DFT-r2SCAN gives chalcopyrite CdSnP2 (I-42d) a unit cell dimension c of 11.604 angstrom. Experimentally, it has a = 5.9, c = 11.518 Å (chalcopyrite, 298 K).